DFT results

When a neutral Zn-site vacancy in MgZnSiO4 [I2_12_12_1] (28 atoms/cell) is calculated with DFT (PBEsol), the mean outward displacement of first-shell atoms from the defect site is 0.171 Å and the largest host-atom relaxation distance is 0.370 Å.
When a neutral Al vacancy (site 3 of 3) in Al2O3 [R-3] (40-atom cell) is calculated with DFT (PBEsol), the mean outward displacement of first-shell atoms from the defect site is 0.133 Å and the largest host-atom relaxation distance is 0.178 Å.
We ran DFT (PBE) on neutral Se on the S site (site 2 of 5) in Mg3Cd3S5Se [P3m1] (36 atoms/cell) and found that its mean outward displacement of first-shell atoms from the defect site is 0.091 Å and its largest host-atom relaxation distance is 0.119 Å.
When a neutral Ge-site vacancy in GeSi2N4 [Imma] (56 atoms/cell) is calculated with DFT (r2SCAN), the mean outward displacement of first-shell atoms from the defect site is 0.068 Å and the largest host-atom relaxation distance is 0.133 Å.
We ran DFT (LDA) on a neutral Ti vacancy in zinc-blende TiC [F-43m] (32-atom cell) and found that its mean outward displacement of first-shell atoms from the defect site is 0.347 Å and its largest host-atom relaxation distance is 0.347 Å.
When a neutral S-site vacancy (site 1 of 2) in Cd3S2Se [P3m1] (54 atoms/cell) is calculated with DFT (r2SCAN), the mean outward displacement of first-shell atoms from the defect site is -0.304 Å and the largest host-atom relaxation distance is 0.823 Å.
We ran PBE+D3(BJ) on a neutral O vacancy in O1-NiO2 [P-3m1] (27-atom cell) and found that its mean outward displacement of first-shell atoms from the defect site is -0.010 Å and its largest host-atom relaxation distance is 0.041 Å.
We ran DFT (PBEsol) on neutral In on the Ga site in InGaNAs [P3m1] (36 atoms/cell) and found that its mean outward displacement of first-shell atoms from the defect site is 0.214 Å and its largest host-atom relaxation distance is 0.215 Å.
We ran DFT (PBE) on a neutral Mo vacancy (site 1 of 2) in WMoN2 [P3m1] (32-atom cell) and found that its mean outward displacement of first-shell atoms from the defect site is -0.011 Å and its largest host-atom relaxation distance is 0.139 Å.
We ran DFT (PBEsol) on a neutral Zr-site vacancy (site 1 of 3) in Zr6C5N [P-3m1] (36 atoms/cell) and found that its mean outward displacement of first-shell atoms from the defect site is 0.139 Å and its largest host-atom relaxation distance is 0.152 Å.
When a neutral Sn-site vacancy in SnPt2Te6 [P-3m1] (36 atoms/cell) is calculated with DFT (PBE), the mean outward displacement of first-shell atoms from the defect site is -0.159 Å and the largest host-atom relaxation distance is 0.237 Å.
When neutral Al on the P site in Al2NP [P3m1] (36 atoms/cell) is calculated with DFT (PBEsol), the mean outward displacement of first-shell atoms from the defect site is -0.016 Å and the largest host-atom relaxation distance is 0.542 Å.